When an isolated pair of neutral Al and Ba atoms (lowest electronic state found, relative to the separate atoms) is calculated with scalar-relativistic PBE0 (remark: not checked against measurements), the interatomic potential at 0.25 Å is 7649.3 eV, the interatomic potential at 0.3 Å is 5096.2 eV, the interatomic potential at 0.35 Å is 3498.7 eV, the interatomic potential at 0.4 Å is 2455.4 eV, the interatomic potential at 0.45 Å is 1776.5 eV and the interatomic potential at 0.5 Å is 1325.9 eV.
When an isolated C⁰–Kr⁰ atom pair (lowest-lying state found, measured from the free-atom dissociation limit) is calculated with scalar-relativistic MP2 (remark: not checked against measurements), the interatomic potential at 1.5 Å is 4.530 eV, the interatomic potential at 1.6 Å is 2.976 eV, the interatomic potential at 1.8 Å is 1.331 eV, the interatomic potential at 2 Å is 0.608 eV, the interatomic potential at 2.2 Å is 0.265 eV and the interatomic potential at 2.4 Å is 0.096 eV.
When an isolated C⁰–Te⁰ atom pair (lowest-lying state found, measured from the free-atom dissociation limit) is calculated with scalar-relativistic r²SCAN (remark: not checked against measurements), the interatomic potential at 1.6 Å is -2.575 eV and the interatomic potential at 1.8 Å is -4.607 eV.
When an isolated Ne⁰–Lu⁰ atom pair (lowest-lying state found, measured from the free-atom dissociation limit) is calculated with scalar-relativistic MP2 (remark: not checked against measurements), the interatomic potential at 0.25 Å is 6803.5 eV, the interatomic potential at 0.3 Å is 4392.9 eV, the interatomic potential at 0.35 Å is 2910.0 eV, the interatomic potential at 0.4 Å is 1996.5 eV, the interatomic potential at 0.45 Å is 1416.4 eV and the interatomic potential at 0.5 Å is 1029.0 eV.
When an isolated Li⁰–Ar⁰ atom pair (lowest-lying state found, measured from the free-atom dissociation limit) is calculated with scalar-relativistic LDA (remark: not checked against measurements), the interatomic potential at 2 Å is 0.339 eV, the interatomic potential at 2.2 Å is 0.145 eV, the interatomic potential at 2.4 Å is 0.065 eV, the interatomic potential at 2.6 Å is 0.027 eV, the interatomic potential at 2.8 Å is 0.005 eV and the interatomic potential at 3 Å is -0.010 eV.
When an isolated Mo⁰–Sb⁰ atom pair (lowest-lying state found, measured from the free-atom dissociation limit) is calculated with scalar-relativistic r²SCAN (remark: not checked against measurements), the interatomic potential at 2.4 Å is -1.879 eV.
When an isolated Ne⁰–V⁰ atom pair (lowest-lying state found, measured from the free-atom dissociation limit) is calculated with scalar-relativistic CCSD(T) (remark: not checked against measurements), the interatomic potential at 0.4 Å is 1002.1 eV, the interatomic potential at 0.45 Å is 713.4 eV, the interatomic potential at 0.5 Å is 511.9 eV, the interatomic potential at 0.6 Å is 278.6 eV, the interatomic potential at 0.7 Å is 164.6 eV and the interatomic potential at 0.8 Å is 104.3 eV.
We ran scalar-relativistic r²SCAN on an isolated Sr⁰–In⁰ atom pair (lowest-lying state found, measured from the free-atom dissociation limit) (remark: not checked against measurements) and found that its interatomic potential at 1.3 Å is 68.39 eV, its interatomic potential at 1.4 Å is 47.62 eV, its interatomic potential at 1.5 Å is 33.43 eV, its interatomic potential at 1.6 Å is 23.65 eV, its interatomic potential at 1.8 Å is 11.89 eV and its interatomic potential at 2 Å is 5.892 eV.